Q: What does rev-vdW-DF2 give for the transition state of nitrogen in-diffusion at the (110) surface of tungsten (1.8 N atoms/nm², between its most stable site up to 2.15 Å deep and that 2.15 to 4.3 Å deep)?
A: The lower of the two N vibrational frequencies perpendicular to the path (host atoms fixed) is 628 1/cm and the N local vibrational mode (LVM) frequency, higher of two normal to the migration path, host frozen is 791 1/cm.

Q: What does rev-vdW-DF2 give for the N adatom on the Al-terminated Al$_{3}$Ta(110) surface (1.4 N atoms/nm², most stable site)?
A: The lowest of three vibrational eigenfrequencies with only the N atom free to move is 425 1/cm, the intermediate frequency among the three frozen-host vibrational modes of the nitrogen atom is 467 1/cm and the frequency ν of the stiffest of the three localized N modes with the host held fixed is 652 1/cm.